Simulation summary

Formula & Space group & Method & Result \\
\hline
Ti5WC6 & C2/m & r2SCAN meta-GGA & W–C nearest-neighbor distance 2.15 Å; Ti–C nearest-neighbor distance 2.16 Å \\
tetragonal GaRhSc$_{2}$ & P4/mmm & r2SCAN meta-GGA & Sc–Rh nearest-neighbor distance 2.80 Å; Sc–Ga nearest-neighbor distance 2.89 Å \\
monoclinic CaLaMnNbO$_{6}$ & Pc & r²SCAN+U & Nb–O nearest-neighbor distance 1.85 Å; Mn–O nearest-neighbor distance 2.01 Å; Ca–O nearest-neighbor distance 2.35 Å; La–O nearest-neighbor distance 2.44 Å \\
orthorhombic Mg$_{2}$Pd$_{2}$ScZn & Pmc2$_{1}$ & r2SCAN meta-GGA & Pd–Zn nearest-neighbor distance 2.57 Å; Mg–Pd nearest-neighbor distance 2.65 Å; Sc–Pd nearest-neighbor distance 2.78 Å \\
rhombohedral HfLi$_{3}$Pa$_{3}$Se$_{8}$ & R-3m & r2SCAN meta-GGA & Hf–Se nearest-neighbor distance 2.71 Å; Li–Se nearest-neighbor distance 2.77 Å; Pa–Se nearest-neighbor distance 2.90 Å \\
tetragonal AmNaO$_{8}$W$_{2}$ & I-4 & r2SCAN meta-GGA & W–O nearest-neighbor distance 1.79 Å; Am–O nearest-neighbor distance 2.43 Å; Na–O nearest-neighbor distance 2.48 Å \\
monoclinic Au$_{2}$Ba$_{6}$HI$_{3}$ & C2/m & r²SCAN+rVV10 & Ba–H nearest-neighbor distance 3.10 Å; Ba–Au nearest-neighbor distance 3.20 Å; Ba–I nearest-neighbor distance 3.64 Å \\
SrLuAgS3 & C2/m & r2SCAN meta-GGA & Ag–S nearest-neighbor distance 2.50 Å; Lu–S nearest-neighbor distance 2.70 Å; Sr–S nearest-neighbor distance 2.97 Å \\
tetragonal AuBaGaMg$_{2}$ & I4mm & r2SCAN meta-GGA & Au–Ga nearest-neighbor distance 2.63 Å; Mg–Au nearest-neighbor distance 2.82 Å; Ba–Ga nearest-neighbor distance 3.58 Å \\
VWRu2 & P4/mmm & r2SCAN meta-GGA & V–Ru nearest-neighbor distance 2.52 Å; W–Ru nearest-neighbor distance 2.79 Å \\
monoclinic BiSb$_{2}$Ti$_{8}$ & C2/m & r2SCAN meta-GGA & first-neighbor distance r(Ti–Ti) 2.77 Å; Ti–Sb nearest-neighbor distance 2.82 Å; Ti–Bi nearest-neighbor distance 2.92 Å \\
monoclinic IrRh$_{5}$Zr$_{4}$ & C2/m & r2SCAN meta-GGA & Zr–Rh nearest-neighbor distance 2.67 Å; Zr–Ir nearest-neighbor distance 2.73 Å \\